Computed values

At the r2SCAN level, SrCaH4 (P21/m) shows a ΔH_f of -0.66 eV atom⁻¹.

According to r2SCAN+rVV10, RbZn4As3 (R-3m) has a net magnetization of 0.00 μB per atom.

At the r2SCAN+D3 level, trigonal selenium shows a mass per unit volume of 4.83 g/cc and a decomposition energy (negative if stable) of 0 meV per atom. Experiment gives it a density of 4808 kg/m³ (γ, hexagonal).

According to PBE, CaCrF5 (C2/c) has a calculated minimum vertical gap between the valence and conduction bands of 1.61 eV.

At the r2SCAN level, KAg(CO3)F (Ima2) shows a mass per unit volume of 3.70 g/cc, a decomposition energy (negative if stable) of -29 meV per atom and an energy of cohesion of 4.49 eV atom⁻¹.

At the r2SCAN+rVV10 level, In2SbPo2 (P-3m1) shows a rigidity modulus of 12 GPa and a Young's modulus of elasticity of 30.8 GPa.

At the r2SCAN+rVV10 level, Sr2P2TeS5 (P1) shows a mass per unit volume of 3.41 g/cc and an energy of cohesion of 4.10 eV atom⁻¹.

At the r2SCAN level, Tl2Si2S5 (I-4) shows a ΔH_f of -0.70 eV atom⁻¹.

According to r2SCAN+rVV10, RbNbO2S (P4mm) has a bulk elastic modulus of 72 GPa.

According to r2SCAN, ZrTi3Mo2 (Cmmm) has a cell volume per atom of 17.3 Å3/atom.

According to r2SCAN, L12 Mn3Ir (Pm-3m) has a mass per unit volume of 10.66 g/cc, an energy of cohesion of 4.57 eV atom⁻¹ and a density of states at the Fermi level of 0.37 per eV per atom. When it is measured, the density is 11070 kg/m³ (L12 (AuCu3 type)).

According to r2SCAN+U, HgMnO3 (R-3c) has a degree of spin polarisation of a current flowing in the best direction of 0.0 %, a largest altermagnetic splitting between spin-up and spin-down bands of 0.00 eV, a mean altermagnetic spin-splitting energy ⟨ΔE⟩ of 0.000 eV and an energy gain of the most stable altermagnetic configuration over the lowest non-altermagnetic one of -27.4 meV per magnetic atom.